When the ligand transfer F* + SiHCl(CH3)2 → Cl* + SiHF(CH3)2, which hands Cl to a top Ga atom (originally bonded to 6 F) on GaF<sub>3</sub>(01-12) surface at a six-coordinate site (A = 2.01 nm² per surface cell) is calculated with r2SCAN+rVV10 (remark: not checked against measurements), the energy of the most strongly bound state found (relative to the separated reactants) is -2.06 eV and the reaction energy (from the most strongly bound state found to the separated products) is 1.45 eV. We ran rev-vdW-DF2//r2SCAN+rVV10 on the ligand transfer F* + Sn(acac)2 → acac* + SnF(acac), which hands acac to a top Y atom (originally bonded to 8 F) on (010) surface of YF<sub>3</sub> (A = 1.66 nm² per surface cell) (remark: not checked against measurements) and found that its energy of the most strongly bound state found (relative to the separated reactants) is -1.46 eV and its reaction energy (from the most strongly bound state found to the separated products) is 1.26 eV. When the ligand transfer F* + Sn(acac)2 → acac* + SnF(acac), which hands acac to the added Al atom (originally bonded to 5 F) on α-AlF3(01-12) with one added AlF3 unit (1.92 nm² cell) is calculated with HSE06-D3(BJ)//r2SCAN+rVV10 (remark: not checked against measurements), the energy of the most strongly bound state found (relative to the separated reactants) is -2.94 eV. When the ligand transfer F* + AlCl(CH3)2 → Cl* + AlF(CH3)2, which hands Cl to a top In atom (originally bonded to 6 F; already with 1 Cl in place of as many F) on (01-12) surface of InF<sub>3</sub> (A = 1.17 nm² per surface cell) is calculated with r2SCAN+rVV10 (remark: not checked against measurements), the energy of the most strongly bound state found (relative to the separated reactants) is -2.65 eV.